Simulation summary

* MoZrN2 (space group No. 149), on the lattice of TiMoN2: TPSS electronic DOS in a window of about ±0.4 eV centered on the Fermi energy 0.272 states/eV per atom
* WNbTa4C3 (space group No. 156): r²SCAN+SOC theoretical Eg 0.0 eV
* WV2S6 (space group R-3): rVV10 (remark: without LO-TO splitting) ω_max(Γ) 410 cm⁻¹
* RbAgTe (space group P63/mmc): PET-OMat-S+D3(BJ) (machine-learned potential) single-crystal elastic constant C44 12.59 GPa, Hill-averaged Poisson ratio 0.241, longitudinal wave velocity of the polycrystalline aggregate 2.976 km/s, transverse acoustic velocity vT in polycrystalline form 1.738 km/s, θD from the mean sound velocity 178.0 K
* NbTa2MoC4 (space group No. 123): r²SCAN+rVV10 (remark: doubtful: it includes the strain energy of another functional's geometry) E_f -0.5 eV per atom
* Ag3BiS4 (space group I-42m): BEEF-vdW lowest ω_opt(Γ) (< 0 if imaginary) 32.12 cm⁻¹
* AuAg2Ti (space group No. 69): HSE (remark: doubtful: the cell and its end members may not have kept one structure) ΔE_mix vs. I4/mmm TiAu3 and I4/mmm TiAg3 -79.22 meV per atom
* ordered ZnS0.8Te0.2 (space group No. 160), at 4.5 GPa: HSE (remark: without LO-TO splitting) ω_max(Γ) 362 cm⁻¹
* Ga2Al2TeSe5 (space group Cm): r²SCAN+D4 (remark: doubtful: it includes the strain energy of another functional's geometry) E_f -0.7 eV per atom
* W3NbS8 (space group No. 166): GFN1-xTB (tight binding) (remark: doubtful: the cell and its end members may not have kept one structure) ΔE_mix vs. R-3m NbS2 and R-3m WS2 -33.13 meV per atom
* SrBaSi (space group No. 216): r²SCAN E_f -0.4 eV per atom
* Ti2GeC (space group R3m): GGA-PBEsol (remark: without LO-TO splitting) ω_max(Γ) 651 cm⁻¹
* HfMoC (space group P31m): GGA-PBEsol lowest ω_opt(Γ) (< 0 if imaginary) 97.34 cm⁻¹
* Sr3BaS4 (space group Cmmm): GGA-PBEsol theoretical min. direct gap 2.156 eV
* SnIn2Ag (space group No. 99): r²SCAN (remark: doubtful) average band velocity magnitude at EF 9.044 10⁵ m/s
* AgF2H (space group No. 194), +1.5% shear strain between [1-100] and [0001]: rev-vdW-DF2 theoretical Eg 1.4 eV